bare Ag(111), surface Ag atom (bonded to 9 Ag, and to Al of the adsorbate; level with the adsorbate-free surface's top heavy atom; one of 3 alike) beside the adsorbed product of the step AlMe3 → AlMe2* + Me*, coverage 0.87 per nm² / RPBE ΔSCF on r2SCAN+rVV10 geometries (remark: its lab check passed, but had no case like this; the product may have lower forms) / Ag 3d5/2 binding energy (referenced to the Fermi level, calibrated to one measured line): 368.36 eV / XPS chemical shift of Ag 3d5/2 from the substrate component: 0.05 eV